DFT results

## bare amorphous HfO$_2$ surface, HfCl4 adsorbed on a full inhibitor layer of aniline (bound by aniline → C6H6N* + H*; 1.7 per nm²), slab cell with a surface area of 1.19 nm²
transition-state theory on rev-vdW-DF2//r2SCAN+rVV10 results
remark: not checked against measurements; one patch of a glass that a learned potential made; with estimated vibrations
Arrhenius activation energy of molecular desorption at 250 °C: 1.77 eV
log10 k$_{des}$ (k$_{des}$ in s⁻¹) for desorption of the intact molecule at 150 °C: -4.0
log10 k$_{des}$ (k$_{des}$ in s⁻¹) for desorption of the intact molecule at 250 °C: 0.1
log10 k$_{des}$ (k$_{des}$ in s⁻¹) for desorption of the intact molecule at 350 °C: 2.8

## bare Cu(111) surface, reaction CoCp(CO)2 → Co(CO)2* + C5H5* (CoCp(CO)2 = dicarbonyl(cyclopentadienyl)cobalt), lateral cell area 0.88 nm², under 10 Pa of gas
transition-state theory on rev-vdW-DF2//r2SCAN+rVV10 results
remark: this method missed its lab check on sticking probabilities; a lower path may exist; a structure isn't fully relaxed; its electronic state is in doubt; the path was followed in a higher electronic state; the saddle may be that of another motion; with estimated vibrations
log10 of the forward rate constant from the adsorbed state (s⁻¹) at 250 °C: 7.2